DFT results

We ran RPBE//r²SCAN+rVV10 on the etch step (*NH)2(*O)Si(OH) + HF(g) + NH3(g) → (*NH)(*O)SiF(OH) + *NH2 + NH3(g) (HF breaking the Si-N back bond, with NH3 as the proton's relay) on amorphous Si$_{2}$N$_{2}$O terminated with 1.7 NH$_{2}$, 3.4 OH and 3.4 NH groups per nm² (at the silicon atom that originally has 1.62 and 1.66 Å Si-O bonds and 1.70 and 1.73 Å Si-N bonds, losing the 1.73 Å bond, 1.18 nm² per cell) (remark: not checked against measurements; a proton is already shared or passed in the adsorbed state; one patch of a glass that a learned potential made; one site of one small amorphous model; the surface is metastable, as it has a lower form) and found that its E$_{coads}$ (both molecules before reaction, negative when bound) is -0.97 eV. We ran RPBE//r²SCAN+rVV10 on the etch step (*N)2Si(OH)2 + H2O(g) + H2O(g) → (*N)Si(OH)3 + *NH + H2O(g) (H2O breaking the Si-N back bond, with a second H2O as the proton's relay; once the site has reacted with 1 H2O; the site also has a dative bond to *NH2) on β-Si$_{3}$N$_{4}$(0001) with a mixed termination of 6.0 NH$_{2}$ nm⁻² and 6.0 NH nm⁻² (simulation box with 1.50 nm² in-plane area) (remark: not checked against measurements) and found that its E$_{coads}$ (both molecules before reaction, negative when bound) is -0.36 eV. When the etch step *Al + *OH + HCl(g) + H2O(g) → *Al-Cl + H2O(g) + H2O(g) (HCl turning OH into H2O, with H2O as the proton's relay) on hydroxylated (1$\bar{1}$02) surface of α-Al$_{2}$O$_{3}$, with terminal and bridging OH at 4.1 and 4.1 nm⁻² respectively (simulation box with 1.22 nm² in-plane area) is calculated with RPBE//r²SCAN+rVV10 (remark: not checked against measurements), the E$_{coads}$ (both molecules before reaction, negative when bound) is -1.31 eV and the ΔE$_{rxn}$ (separated reactants → separated products, best site found) is -0.28 eV. When the etch step (*Si)Si(OH)3 + H2O(g) + NH3(g) → *SiH + NH3(g) + Si(OH)4(g) (H2O breaking the last Si-Si back bond, with NH3 as the proton's relay; once the site has reacted with 2 H2O) on H-terminated Si(110) (one H per surface Si atom) (simulation box with 1.25 nm² in-plane area) is calculated with HSE06-D3(BJ)//r²SCAN+rVV10 with a ωB97M-V cluster correction (remark: not checked against measurements), the E$_{coads}$ (both molecules before reaction, negative when bound) is -0.96 eV. When the etch step (*O)2Si(OH)2 + HF(g) + HF(g) → (*O)SiF(OH)2 + *OH + HF(g) (HF breaking the Si-O back bond, with a second HF as the proton's relay) on amorphous SiO$_{2}$ surface with an OH density of 4.1 nm⁻² (four-coordinate silicon site, initial bond distances to oxygen 1.60, 1.63, 1.64 and 1.64 Å, 1.45 nm² cell) is calculated with HSE06-D3(BJ)//r²SCAN+rVV10 (remark: not checked against measurements; one patch of a glass that a learned potential made; one site of one small amorphous model; the surface is metastable, as it has a lower form), the E$_{coads}$ of both molecules before reaction (negative if bound) is -1.26 eV, the energy of reaction between the separated reactants and the separated products is -0.35 eV, the overall reaction energy at the most favorable site found, separated reactants to separated products is -0.73 eV and the energy of reaction from the isolated reactants to the adsorbed products, without desorption is -0.58 eV.